HSE06 run on rutile GeO2 [P4_2/mnm], Pd substituting for Ge (Pd_Ge) finished: distance from the Pd atom to its nearest neighbour, O (charge 0) = 1.94 Å, displacement of the Pd atom from the lattice site (charge 0) = 0.00 Å, distance from the Pd atom to its nearest neighbour, O (charge -1) = 1.97 Å, displacement of the Pd atom from the lattice site (charge -1) = 0.00 Å
HSE06 run on Pb2ZrTiO6 [R3m], Pd on Pb's site, on the 3a site with 9 O neighbours at a mean 2.77 Å finished: distance from the Pd atom to its nearest neighbour, O (charge -1) = 2.20 Å, displacement of the Pd atom from the lattice site (charge -1) = 1.42 Å, distance from the Pd atom to its nearest neighbour, O (charge -2) = 2.09 Å, displacement of the Pd atom from the lattice site (charge -2) = 1.42 Å